- amorphous InGaZnO4, In atom (bonded to 5 O at 2.08 to 2.28 Å), defect-free, quenched sample 5: HSE06 on r²SCAN geometries (remark: such values missed their lab check, which had only other elements; a learned potential made the glass) nuclear quadrupole interaction constant C_Q(¹¹⁵In) 119 MHz
- SiH2I2/Si(100) adsorption system, bare p(2×2) substrate with buckled dimers, adsorbed without dissociation, 0.85/nm²: r²SCAN+rVV10 (remark: at best metastable, as a reacted form is lower in r2SCAN+rVV10) E_def(surface) 0.12 eV, energy cost of distorting the adsorbate from its free geometry to its adsorbed geometry 0.05 eV, interaction energy between the distorted adsorbate and distorted surface -0.99 eV, adsorption energy contribution from nonlocal vdW correlation -0.35 eV, ΔE_ZPE on adsorption 0.00 eV, highest adsorbate harmonic frequency 2293 cm^-1
- silicon–carbon bond scission by the OH⁻ ion in water for SiC or SiCO modeled as the cluster Si(OH)3-CH2SiH3, 1 further explicit water, etchant at 1 mol/L, associative path: ωB97M-V/SMD//B3LYP-D4 (remark: this method missed its lab check; with so few waters the separated reactants lie too high, so the etchant seems too reactive) Gibbs free energy of activation ΔG‡ at 25 °C for the greatest climb from the reactants or any previously reached minimum 88.0 kJ mol⁻¹, log10 of the per-bond transition state theory rate in s⁻¹ at 25 °C in 1 M etchant -2.6, decimal logarithm of the second-order Eyring rate coefficient per bond in dm³ mol⁻¹ s⁻¹ at 25 °C and infinite dilution 1.4
- a-In–Ga–Zn–O with cation ratio In:Ga:Zn = 5:1:3, In atom (bonded to 5 O at 2.12 to 2.22 Å), sample 4, generated by quenching, no defect introduced: LAK on r²SCAN geometries (remark: such values missed their lab check, which had only other elements; a learned potential made the glass) nuclear quadrupole interaction constant C_Q(¹¹⁵In) -182 MHz
- a-In–Ga–Zn–O with cation ratio In:Ga:Zn = 4:2:3, O atom (of a hydroxyl; neighbours In at 2.22 Å (which has 6 O), In at 2.29 Å (6 O), In at 2.36 Å (7 O); H at 0.971 Å; 0.97 Å from the defect) at interstitial H (charge +1; as a hydroxyl; nearest metals In at 2.7 Å, Ga at 2.7 Å, In at 2.8 Å, In at 2.8 Å and Ga at 3.2 Å): HSE06 ΔSCF on r²SCAN geometries (remark: a learned potential made the glass; without the cell's charged background, about 0.2 eV higher per unit of positive charge) O 1s core-level binding energy shift relative to the O average in the defect-free film 1.98 eV
- Mg at the Σ5 [001] symmetric tilt grain boundary with (210) boundary plane in fcc Rh, substitutional at Rh site, 1.24 solute atoms/nm²: r2SCAN meta-GGA shortest magnesium-rhodium distance 2.82 Å, Q_Bader of solute Mg 1.61 e, Δδ_n (normal expansion, relative to clean GB) 0.03 Å
- TiN(111), with a full layer of O in the places of the next N, and H on one O in three versus amorphous SiO2 with 4.1 OH per nm², initial uptake of bis(cyclopentadienyl)cobalt with no inhibitor, precursor at 10 Pa: transition-state theory on r²SCAN+rVV10 (no better than guessing on published processes) (remark: this method missed its lab check on sticking probabilities; first steps on ideal surfaces, not a film's selectivity; one patch of a glass that a learned potential made; the slab has a lower form; this approach missed its lab check on selectivity; uptake on oxidised TiN is rough) log10(rate on oxidised TiN / rate on SiO2) at 150 °C 2.4, log10(rate on oxidised TiN / rate on SiO2) at 250 °C 1.7, log10(rate on oxidised TiN / rate on SiO2) at 350 °C 1.6
- P42/nmc-phase ZrO2 whose cation sites are 3.12% Ca and whose O sites are 1.56% vacant, the vacancies compensating the dopant, on a (111) polar-phase template at +1% epitaxial strain, in its own energetically favored orientation, one Zr31CaO63 quasirandom configuration: r2SCAN meta-GGA (remark: not checked against measurements) shortest pseudocubic lattice parameter 5.121 Å, median of the three pseudocubic lattice parameters 5.122 Å, pseudocubic long-axis length 5.241 Å
- gaseous MoO2(OH)2⁺, doublet, cation of: dihydroxodioxomolybdenum: ωB97X-D3(BJ) ZPE 0.874 eV, lowest harmonic frequency 217 cm^-1, highest harmonic frequency 3800 cm^-1
- amorphous Al2O3 with 7.2 OH per nm², reaction Hf(NEtMe)4 → Hf(NEtMe)3* + NEtMe* (Hf(NEtMe)4 = tetrakis(ethylmethylamido)hafnium), 2.22 nm² cell: rev-vdW-DF2//r²SCAN+rVV10 (remark: not checked against measurements; one patch of a glass that a learned potential made; the slab has a lower form) energy of the adsorbed products relative to the separated reactants, with surface annealing -1.27 eV
- amorphous Si3N4 with 4.3 NH2 and 4.3 NH per 100 Å² of surface, inhibitor layer of hexanethiol (bound by HexSH → C6H13S* + H*, opening a bond of the surface), surface cell area 1.16 nm²: rev-vdW-DF2//r²SCAN+rVV10 (remark: r2SCAN+rVV10 missed its lab check on layers' densities and losses; one patch of a glass that a learned potential made; sensitive to the site; the slab has a lower form; this layer may not form) areal density at saturation (limit: no sites left, or further molecules bound more than 1.0 eV less strongly than the first) 2.6 molecules per nm²
- gas-phase dissociative ionization e⁻ + SeCl(OMe) → SeCl + OCH3⁺ (rearranged) + 2 e⁻: r²SCAN-D4//ωB97X-D3(BJ) (remark: not checked against measurements) thermodynamic threshold (T = 0 K) 9.61 eV
- the reaction Ni(CH3N(CH3)CH2C(CH3)O)(dmap)* → Ni(dmap)* + CH3N(CH3)CH2C(CH3)O* on Si-terminated NiSi2(111), dmap: 1-dimethylamino-2-propoxide: RPBE//rev-vdW-DF2 (remark: this method puts whole depositions too far uphill) ΔE_rxn (species adsorbed separately) -1.33 eV
- antipolar Pbca HfO2 (210) slab in vacuum (3 cation layers), Miller indices referred to a 10.0 × 5.2 × 5.0 Å cell, clean surface: r²SCAN+rVV10 (remark: not checked against measurements) energy of the parent bulk crystal relative to the bulk monoclinic (P21/c) phase 24.0 meV per cation
- Os (P63/mmc, No. 194), freestanding [0001]-oriented nanowire, 1.5 nm in diameter,, 54 atoms in one repeat length: r2SCAN meta-GGA (remark: not checked against measurements; magnetic here, unlike the bulk, perhaps spuriously) E − E_bulk per atom at 0 K 0.955 eV atom⁻¹, surface excess energy based on nominal area at 0 K 4.07 J/m2
- reaction cyclo[C(CH3)N(CH3)SiN(CH3)]* → SiN(C(CH3)(NCH3))(CH3)* on Ru(10-11): RPBE//rev-vdW-DF2 (remark: not checked against measurements) ΔE_rxn (species adsorbed separately) -0.66 eV